1. In2AlP3 in I-4m2: HSE06@PBE calculated widest gap near the Fermi level 2.076 eV, calculated gap between filled and empty levels 2.076 eV